The reaction Si-H + HCl → Si-Cl + H2 of one molecule with one Si-H bond in amorphous H12Si108 (a-Si:H, 10 at.% H) (at one 1.49 Å bond picked as typical, with the attacked Si bonded to 2 H and 2 Si, and the leaving H to 1 Si, with the molecule beside it, before it reacts) was studied in r²SCAN+rVV10 (remark: a learned potential made the glass), where its Si–H distance for the scissile bond (attacked to departing atom) equals 1.54 Å, its Si–Cl_mol distance at the attacked Si equals 3.30 Å, its Cl–H distance (Cl from the molecule, H the transferred atom) equals 1.40 Å and its distance between the leaving H and the transferred H equals 1.09 Å.